Simulation summary

## SiO2 on relaxed Si0.75Ge0.25(001), O atom (bonded to 2 Si at 1.59 to 1.66 Å with an angle of 132°; 3.4 Å from the defect's centre; 1.3 Å into the amorphous SiO2 from the interface) at a Ge dangling bond (backed by three Si) (charge -1; 0.4 Å into the Si0.75Ge0.25 from the interface) in a stack
PBEsol ΔSCF on HSE06 geometries results
remark: atoms' shifts narrowly missed their lab check; one small model of the interface; the alloy is an ordered stand-in
XPS binding-energy shift of O 1s from the same atom's defect-free value: -0.68 eV
initial-state contribution to the O 1s core-level shift relative to the same atom without the defect: -0.58 eV
final-state relaxation contribution to the O 1s BE shift vs. the same atom with no defect: -0.10 eV

## LaAlO3 in the amorphous state, one Ne atom, energetically preferred site in one glass model, centered 2.4 Å from the nearest atom of the unperturbed network, closest approach Ne–O at 2.60 Å
rev-vdW-DF2 on r2SCAN+rVV10 geometries results
remark: not checked against measurements; a learned potential made the glass
energy of solution from the gas phase (negative if energetically favourable): 0.29 eV

## β-Si3N4(0001) surface with 6.0 NH2 and 6.0 NH groups per nm², etch step (*N)2(*NH)SiF + HF(g) → (*N)2SiF2···*NH2 (HF adding across the Si-N back bond (to *NH), with a neighbouring group of the surface as the proton's relay), 1.50 nm² surface cell
ωB97M-V//r2SCAN+rVV10 with a CCSD(T) cluster correction results
remark: not checked against measurements; other bonds change too
reaction energy relative to the separated reactants: 0.28 eV

## interstitial oxygen near the interface between amorphous HfO2 and the underlying amorphous InGa3Zn2O8, 0.1 Å into the amorphous HfO2 from interface 2, bonded to 1 In + 2 O at charge +2, bonded to 2 Ga + 1 In + 1 Zn at charge -2, Fermi level at the VBM of amorphous InGa3Zn2O8, against O2 molecules
r2SCAN results
remark: one site in one model; the defect moves or rebonds away from this site; its depth differs with its charge; not checked against measurements
ΔE_f, charge state +1: 0.33 eV

## hydroxylated monoclinic HfO2(-111), with 2.3 terminal OH, 2.3 bridging OH and 2.3 H2O per nm², reaction O-H* + InMe3 → O-InMe2* + CH4 (first ligand exchange), 1.31 nm² cell
HSE06-D3(BJ)//r2SCAN+rVV10 results
remark: not checked against measurements
ΔE_rxn from the separated reactants to the separated products: -2.23 eV
energy change from separated reactants to products still adsorbed on the surface: -2.46 eV
desorption energy E_des (gaseous product): 0.23 eV

## amorphous gallium-zinc oxide (1:1 Ga:Zn), Zn atom (bonded to 4 O and 1 H; to 4 O without the defect; 2.09 Å from the defect) at interstitial H (charge -1; as H on metal; nearest metals Ga at 1.6 Å, Zn at 2.1 Å, Ga at 2.9 Å, Zn at 3.0 Å and Zn at 3.3 Å)
LAK on r2SCAN geometries results
remark: such values missed their lab check; a learned potential made the glass; usually not the lowest form at this charge
⁶⁷Zn C_Q: -21.7 MHz

## the reaction Mo(cyclo[CCHCHCHCH])(Cp)* → Mo(Cp)* + cyclo[CCHCHCHCH]* on Mo(111)
rev-vdW-DF2 results
remark: the barrier may be far too high, as the path may not begin at the reactant's lowest pose
zero-point energy correction to the forward activation energy: -0.09 eV

## BAs (F-43m) with 6.25% of the As atoms replaced by Ge (2.3×10²¹ cm⁻³), non-SOC calculation, ordered array of neutral impurities, host at its undoped r2SCAN lattice constants
r2SCAN results
remark: not checked against measurements
Ω_cell × rms hole–dopant matrix element M_kk′ for k and k′ 0.93 Å⁻¹ apart at 0.52 eV from the band edge: 75 eV Å³

## S_1 on Al(111)
RPBE results
remark: the same calculation in r2SCAN+rVV10 missed its lab check on barriers
E_a for hopping along the fast-diffusion direction: 0.461 eV

## Zn on Al's site near the interface of amorphous Al2O3 on amorphous InGaZn4O7, 0.9 Å into the amorphous Al2O3 from interface 2, at a site bonded to 5 O
HSE06 results
remark: one site in one model; shallow levels aren't counted
stable charge state at the VBM of amorphous InGaZn4O7: 1 e
charge state of lowest formation energy at the conduction band minimum of amorphous InGaZn4O7: -1 e

## hydroxylated α-Al2O3(0001) termination with 15.3 μ-OH/nm², O atom (bonded to W; accepting an H bond from O) of intact adsorbed WOCl4, at a coverage of 0.73/nm²
r2SCAN+rVV10 results
remark: a bond of the surface opens
interatomic distance between bonded O and W atoms: 1.70 angstrom
hydrogen-bond distance to the H of the donor O–H group: 1.86 angstrom
height relative to the topmost heavy atom of the surface before adsorption: 2.5 angstrom

## C2H6 on α-cristobalite SiO2 (101) with 4.9 F per square nanometre, molecular adsorption, coverage 0.61 nm⁻²
RPBE-D3//r2SCAN+rVV10 results
remark: not checked against measurements
adsorption energy, negative when adsorption is favourable: -0.23 eV

## the gas-phase protolysis Pt(CH3)2(CO)2 + CH3OH → Pt(CH3O)(CH3)(CO)2 + CH4
transition-state theory with Eckart tunneling on r2SCAN-D4//ωB97X-D3(BJ) results
remark: the same calculation in ωB97M-V missed its lab check on rates
log10 k_HPL at 100 °C (k in cm³/molecule/s): -33.4
log10 k_HPL at 200 °C (k in cm³/molecule/s): -29.6
log10 k_HPL at 300 °C (k in cm³/molecule/s): -27.0
log10 k_HPL at 400 °C (k in cm³/molecule/s): -25.1

## solid Mn(C13H23)2 (C13H23 has SMILES C=C(C=C([CH2-])C(C)(C)C)C(C)(C)C), molecular crystal, sp. gr. C2/c, Z(primitive) = 4
rev-vdW-DF2 results
remark: this method missed its lab check on differences between like compounds; this functional's sublimation energies depend on the pseudopotentials
ΔE_sub (static, no vibrations): 141.8 kJ mol⁻¹
enthalpy of sublimation at 298 K, estimated as the static sublimation energy minus 2RT: 136.9 kJ mol⁻¹
rigid-molecule static sublimation energy (in-crystal molecular geometry): 150.3 kJ mol⁻¹
molecular relaxation energy (gas-phase minimum minus isolated molecule at its crystal geometry): -8.4 kJ mol⁻¹

## palladium diffusion along the Σ5 (310)[001] symmetric tilt grain boundary in fcc copper
RPBE results
remark: the same calculation in r2SCAN missed its lab check
substitutional Pd energy relative to the most stable Pd site there: 0.00 eV
energy of substitutional Pd paired with an Cu-site vacancy, relative to the lowest-energy Pd state there: 0.59 eV
energy of interstitial or interstitialcy Pd above the most favourable Pd configuration there: 0.26 eV

## clean Ta(110), F atom (in F3Si; bonded to Si) of reacted SiF4 (split into F3Si (on Ta) and F (on Ta)), at a coverage of 0.81/nm²
PBEsol ΔSCF on r2SCAN+rVV10 geometries results
remark: not checked against measurements; other products may be lower
F 1s binding energy shift relative to F bonded to Si in gas-phase SiF4 (work function of the adsorbate-free surface added): -3.74 eV

## Ruddlesden-Popper phase Sr4Sn3O10, relaxed to zero stress, space group P21/c, axes of the undistorted Ruddlesden-Popper cell, a ≤ b, monodomain at 0 K, strain clamped
LDA results
remark: not checked against measurements; the Ruddlesden-Popper cell can't hold tilts that may lower it
b-axis relative permittivity between −1 and +1 MV/cm: 16.6
induced dielectric polarization P_ind (E ∥ b, 1 MV/cm): 1.39 μC/cm²
volumetric capacitive energy density at 1 MV cm⁻¹ along b: 0.69 J/cm³

## aqueous cleavage of the Si-O bond of Si(CH3)2-O in the ring Si(CH3)2O(SiH2O) (a cluster model of a low-k organosilicate) by water (helped by H3PO4), associative pathway, 3 additional explicit waters, etchant concentration 1 mol/L
ωB97M-V/SMD//B3LYP-D4 results
remark: this method missed its lab check
ΔE_elec of the reactant complex vs. separated reactants: -30.5 kJ mol⁻¹
electronic energy of TS1 (Si–O bond formation) relative to the isolated reactants: -21.4 kJ mol⁻¹
electronic energy of the intermediate adduct with respect to the isolated reactants: -28.1 kJ mol⁻¹
electronic energy at the second saddle point (breaking Si···O bond, 2 transfers of H) with the separated reactants taken as zero: -16.6 kJ mol⁻¹

## tetragonal rutile tin(IV) oxide, Ga-In pair (Ga_{Sn}–In_{Sn}), charge-state-specific ground-state geometry
HSE06 results
remark: not checked against measurements
defect relaxation volume in charge state -1 at E_F = E_VBM: 1.3 Å3
relaxation volume (charge state -1, electron reservoir at the CBM): -7.5 Å3

## amorphous indium-zinc oxide (2:1 In:Zn), In atom (with a share of the trapped electrons; neighbours O at 2.12, 2.13, 2.16 and 2.47 Å; nearest metal In at 3.07 Å; 1.64 Å from the defect) at an O vacancy (charge 0; the missing O was bonded to 3 In; nearest metals In at 1.6 Å, In at 2.0 Å, In at 2.1 Å, Zn at 3.6 Å and Zn at 3.6 Å)
LAK ΔSCF on r2SCAN geometries results
remark: not checked against measurements; a learned potential made the glass
In 3d core-level binding energy shift relative to the In average in the defect-free film: -0.23 eV

## amorphous indium-gallium oxide (2:1 In:Ga), O atom (neighbours Ga at 1.84 Å (which has 4 O), In at 2.08 Å (5 O), In at 2.19 Å (5 O); 2.13 Å from the defect) at an O vacancy (charge +2; the missing O was bonded to 2 In and 1 Ga; nearest metals Ga at 2.0 Å, In at 2.3 Å, In at 2.6 Å, Ga at 2.9 Å and Ga at 3.7 Å), smeared by 1 eV, energy axis anchored to the peak position measured for ZnO
r2SCAN with half a core hole results
remark: not checked against measurements; a learned potential made the glass
O K-edge absorption cross section at the 1st of 3 peaks: 1.01 Mb
O K-edge XAS intensity at the top of peak 2 of 3 (as a cross section): 0.97 Mb
absolute height of the 3rd of 3 oxygen K-edge absorption peaks: 0.44 Mb

## H-passivated GaN(0001), except at the reaction site, reaction H2O(g) + CH3* → OH* + CH4(g) (exchange with a surface group; the molecule's H atom bonds to the surface group's C atom, and the rest of the molecule stays on the surface) at a surface Ga atom, 0.75 ML H coverage, H on an adjacent Ga, 1.05 nm² surface cell
transition-state theory on ωB97M-V//r2SCAN+rVV10 results
remark: not checked against measurements
log10 of the number of barrier crossings per second per free site from the gas at 1 Torr, 700 °C: 4.1
log10 of the number of barrier crossings per second per free site from the gas at 1 Torr, 900 °C: 3.8
log10 of the number of barrier crossings per second per free site from the gas at 1 Torr, 1100 °C: 3.6
log10 of the rate constant in s⁻¹ from the adsorbed state at 700 °C: 8.1
log10 of the rate constant in s⁻¹ from the adsorbed state at 900 °C: 8.9
log10 of the rate constant in s⁻¹ from the adsorbed state at 1100 °C: 9.5

## InGaZnO4 in the amorphous state, Ga atom (bonded to 4 O; 3.64 Å from the defect) at interstitial H (charge -1; as a hydroxyl; nearest metals Ga at 2.6 Å, Ga at 2.7 Å, In at 2.9 Å, Ga at 3.0 Å and Ga at 3.4 Å)
r2SCAN results
remark: such values missed their lab check; a learned potential made the glass; metals trap two of the electrons, and in HSE06 such forms are almost never as stable as charge +1; includes a lasting rearrangement of the glass
⁷¹Ga quadrupole coupling constant (C_Q): 17.8 MHz
quadrupole asymmetry parameter η: 0.77

## amorphous indium-zinc oxide (1:2 In:Zn), O atom (neighbours Zn at 1.93 Å (which has 3 O), Zn at 2.01 Å (4 O), In at 2.18 Å (6 O), In at 2.20 Å (5 O); 2.59 Å from the defect) at an O vacancy (charge +2; the missing O was bonded to 3 In and 1 Zn; nearest metals In at 2.2 Å, Zn at 2.2 Å, In at 2.5 Å, In at 2.5 Å and Zn at 3.2 Å), smeared by 1 eV, energy axis anchored to the peak position measured for ZnO
LAK with a full core hole on r2SCAN geometries results
remark: not checked against measurements; a learned potential made the glass; includes a lasting rearrangement of the glass
O K-edge absorption cross section at the 1st of 2 peaks: 0.90 Mb
O K-edge XAS intensity at the top of peak 2 of 2 (as a cross section): 0.84 Mb